Calculations on (10-10) cleavage through a layer of substitutional Cu on Ta sites in TaN (P-6m2) (WC-type structure, 2.95 Cu per nm² or 1 per 4 primitive surface cells, neutral cell, cleaved between planes 1.70 Å apart, N-terminated on one side and Ta-terminated on the other) with RPBE on rescaled r²SCAN geometries (remark: not checked against measurements; may be of another magnetic state; the clean faces are a reconstruction, which may need heat to form) yield a change in the relaxed work of separation per Cu atom (its segregation energy from the crystal to the new surface, negative if it embrittles) of -0.35 eV, a relative change in the relaxed work of separation (from the pure crystal's) of -5.6 % and a relaxed work of separation (both faces together) of 2.75 J/m².